Computed values

## GeSb (Fm-3m), on the lattice of SnSb
PBE results
density of states within about 0.2 eV of the Fermi energy: 0.701 states/eV per atom
⟨v_F⟩: 12.13 10⁵ m/s
arithmetic mean of the Voigt and Reuss shear moduli: 17.49 GPa
Young's modulus (Voigt–Reuss–Hill average): 41.20 GPa
elastic modulus C11: 56.37 GPa
elastic modulus C12: 3.78 GPa

## ScNbZr2Cl6 (Amm2), at 1.5 GPa
rVV10 results
density of states within about 0.2 eV of the Fermi energy: 0.441 states/eV per atom

## TaNbC2 (P4/mmm)
r2SCAN results
density of states within about 0.2 eV of the Fermi energy: 0.322 states/eV per atom
⟨v_F⟩: 9.058 10⁵ m/s
arithmetic mean of the Voigt and Reuss shear moduli: 225.8 GPa
Young's modulus (Voigt–Reuss–Hill average): 550.3 GPa
elastic modulus C11: 615.4 GPa
elastic modulus C12: 223.4 GPa

## Sc6BiSb (P-6m2)
rSCAN results
density of states within about 0.2 eV of the Fermi energy: 1.272 states/eV per atom

## HfMoN2 (Pmm2)
PBE results
density of states within about 0.2 eV of the Fermi energy: 0.084 states/eV per atom

## Y2GaIn2As (Amm2)
PBE results
density of states within about 0.2 eV of the Fermi energy: 0.367 states/eV per atom

## TiSi (Cmmm), -3% uniaxial strain along [001]
PBE results
density of states within about 0.2 eV of the Fermi energy: 0.556 states/eV per atom

## ScInGe (F-43m)
PBE results
density of states within about 0.2 eV of the Fermi energy: 0.989 states/eV per atom
⟨v_F⟩: 4.173 10⁵ m/s

## Si3CGe2 (P3m1), at 2 GPa
PBE results
density of states within about 0.2 eV of the Fermi energy: 0.141 states/eV per atom

## Cu (Fm-3m), at 1.5 GPa
LDA results
density of states within about 0.2 eV of the Fermi energy: 0.287 states/eV per atom
⟨v_F⟩: 11.13 10⁵ m/s

## CoCu (P-6m2), +2.25% biaxial strain in the (10-10) plane
LDA results
density of states within about 0.2 eV of the Fermi energy: 1.156 states/eV per atom
⟨v_F⟩: 2.826 10⁵ m/s
spin polarisation in the vicinity of the Fermi level: -65.09 %
maximum site-projected spin moment: 1.448 Bohr magnetons
strain energy E_s: 10.24 meV per atom
average in-plane normal stress (+ tensile, − compressive): 6.893 GPa

## Mn6AlBSb (P-6), no spin
LDA results
density of states within about 0.2 eV of the Fermi energy: 2.070 states/eV per atom

## FeIrPt2 (Fm-3m)
PW91 results
density of states within about 0.2 eV of the Fermi energy: 1.231 states/eV per atom
⟨v_F⟩: 2.923 10⁵ m/s
spin polarisation in the vicinity of the Fermi level: -5.85 %
maximum site-projected spin moment: 3.169 Bohr magnetons

## LiMnOS (R3m), at 8 GPa
PBEsol results
density of states within about 0.2 eV of the Fermi energy: 0.278 states/eV per atom
⟨v_F⟩: 2.386 10⁵ m/s
spin polarisation in the vicinity of the Fermi level: -35.36 %
maximum site-projected spin moment: 2.011 Bohr magnetons

## MnAuNiIn (F-43m)
revTPSS results
density of states within about 0.2 eV of the Fermi energy: 0.527 states/eV per atom
⟨v_F⟩: 6.247 10⁵ m/s
spin polarisation in the vicinity of the Fermi level: -26.79 %
maximum site-projected spin moment: 3.754 Bohr magnetons

## CuGaS2 (P4/mmm), on the lattice of CuGaSe2
PBEsol results
density of states within about 0.2 eV of the Fermi energy: 0.461 states/eV per atom
⟨v_F⟩: 6.285 10⁵ m/s

## MgLa6Al (P4/mmm)
PBEsol results
density of states within about 0.2 eV of the Fermi energy: 1.285 states/eV per atom

## hexagonal NiTe, -1.5% biaxial strain in the (0001) plane, other dimensions held
PBEsol results
density of states within about 0.2 eV of the Fermi energy: 0.575 states/eV per atom
strain energy E_s: 7.443 meV per atom
average in-plane normal stress (+ tensile, − compressive): -4.580 GPa

## antiperovskite Co3SnC (Pm-3m)
PBEsol results
density of states within about 0.2 eV of the Fermi energy: 0.815 states/eV per atom
spin polarisation in the vicinity of the Fermi level: -7.12 %
maximum site-projected spin moment: 0.490 Bohr magnetons

## In4N2PSb (Cm)
PBEsol results
density of states within about 0.2 eV of the Fermi energy: 0.208 states/eV per atom

## MgCdCu2O4 (P4mm)
SCAN results
density of states within about 0.2 eV of the Fermi energy: 0.226 states/eV per atom

## PtOTe (P3m1)
LDA results
density of states within about 0.2 eV of the Fermi energy: 0.105 states/eV per atom

## rock-salt YS (Fm-3m)
AM05 results
density of states within about 0.2 eV of the Fermi energy: 0.443 states/eV per atom
⟨v_F⟩: 8.923 10⁵ m/s
Drude plasma energy ħω_p averaged over directions: 6.943 eV
direction-averaged ρλ: 9.797 10⁻¹⁶ Ω m²

## CoRuSi2 (P4mm), at 9 GPa
PBEsol results
density of states within about 0.2 eV of the Fermi energy: 0.582 states/eV per atom
⟨v_F⟩: 2.816 10⁵ m/s

## MgZrBi2 (R-3m), -0.5% uniaxial strain along [0001]
PBE results
density of states within about 0.2 eV of the Fermi energy: 0.420 states/eV per atom
⟨v_F⟩: 4.941 10⁵ m/s

## Ni3Fe (R-3m), at 3 GPa
WC results
density of states within about 0.2 eV of the Fermi energy: 1.151 states/eV per atom
⟨v_F⟩: 2.793 10⁵ m/s
spin polarisation in the vicinity of the Fermi level: -67.44 %
maximum site-projected spin moment: 2.463 Bohr magnetons
observed: Ni3Fe (Pm-3m) at ambient pressure: ordered moment 3 μB (for Fe, ordered alloy, approximate value, neutron scattering)

## Tl2Ga2SbBi3 (Pm)
PBEsol results
density of states within about 0.2 eV of the Fermi energy: 0.482 states/eV per atom

## Cr2OSe (R-3m), on the lattice of Mn2OSe
PBE+U results
density of states within about 0.2 eV of the Fermi energy: 0.360 states/eV per atom
⟨v_F⟩: 3.070 10⁵ m/s
spin polarisation in the vicinity of the Fermi level: 99.92 %
maximum site-projected spin moment: 3.856 Bohr magnetons

## MnCoNiGe (F-43m), on the lattice of MnRhNiGe
revTPSS results
density of states within about 0.2 eV of the Fermi energy: 0.625 states/eV per atom
⟨v_F⟩: 3.456 10⁵ m/s
spin polarisation in the vicinity of the Fermi level: -31.80 %
maximum site-projected spin moment: 3.517 Bohr magnetons

## WHf3Si4 (Pmm2), on the lattice of WTi3Si4
LAK results
density of states within about 0.2 eV of the Fermi energy: 0.347 states/eV per atom

## TiHf2CN2 (P-3m1)
vdW-DF-cx results
density of states within about 0.2 eV of the Fermi energy: 0.329 states/eV per atom

## ZrTiSe4 (I-4m2)
revPBE results
density of states within about 0.2 eV of the Fermi energy: 0.245 states/eV per atom